Computed values

LaAu₂Si₂ [I4/mmm]
functional: DFT (r2SCAN)
volumetric mass density: 9.69 g/cm³
decomposition energy (negative if stable): 114 meV/atom
DOS at EF: 0.39 per eV per atom

DyPd3Be2 [P6/mmm]
functional: DFT (r2SCAN)
volumetric mass density: 9.36 g/cm³
decomposition energy (negative if stable): 21 meV/atom
DOS at EF: 0.32 per eV per atom

SiP₂S₆ [R3]
functional: DFT (PBE)
volumetric mass density: 2.13 g/cm³
decomposition energy (negative if stable): 75 meV/atom
E_coh per atom: 3.59 eV atom⁻¹

HfTi₂O₃ [P6̄2m]
functional: DFT (r2SCAN)
volumetric mass density: 8.17 g/cm³
decomposition energy (negative if stable): 111 meV/atom
E_coh per atom: 6.82 eV atom⁻¹
DOS at EF: 0.07 per eV per atom

InAlTe2 [Pmn21]
functional: r2SCAN+rVV10
volumetric mass density: 5.43 g/cm³
decomposition energy (negative if stable): 88 meV/atom
E_coh per atom: 3.21 eV atom⁻¹

Na₂₄BeTe₇F₁₂ [P3m1]
functional: DFT (r2SCAN)
volumetric mass density: 3.35 g/cm³
decomposition energy (negative if stable): 8 meV/atom
E_coh per atom: 3.40 eV atom⁻¹

HgSiO2 [Fd-3m]
functional: DFT (r2SCAN)
volumetric mass density: 8.00 g/cm³
decomposition energy (negative if stable): 239 meV/atom

RbKO [P6̄2m]
functional: r2SCAN+rVV10
volumetric mass density: 3.77 g/cm³
decomposition energy (negative if stable): 16 meV/atom
E_coh per atom: 2.69 eV atom⁻¹

NbMnCo₂ [Fm3̄m]
functional: DFT (r2SCAN)
volumetric mass density: 8.32 g/cm³
E_coh per atom: 5.01 eV atom⁻¹
DOS at EF: 0.48 per eV per atom

La₃B₂N₃ [Cm]
functional: DFT (r2SCAN)
volumetric mass density: 6.21 g/cm³
decomposition energy (negative if stable): 61 meV/atom
DOS at EF: 0.29 per eV per atom

Br₂O [I4₁/amd]
functional: r2SCAN+D4
volumetric mass density: 4.06 g/cm³
decomposition energy (negative if stable): 293 meV/atom

LiZnBO₃ [C2/c]
functional: DFT (r2SCAN)
volumetric mass density: 3.74 g/cm³
decomposition energy (negative if stable): -3 meV/atom
E_coh per atom: 5.22 eV atom⁻¹